First-principles data

r²SCAN run on CaYFe3O8 (space group P1) finished: crystal density = 4.58 g/cm³, energy above the convex hull of competing phases = 45 meV/atom, cohesive energy per atom = 5.55 eV/atom
HSE run on AgGa3Te5 (space group P1) finished: theoretical band gap = 1.54 eV
GGA-PBE run on ErPt2Si (space group R-3m) finished: average volume per atom = 17.4 Å³ per atom
r²SCAN run on Y2Ga3 (space group Cmcm) finished: shear modulus G = 56 GPa, E = 136 GPa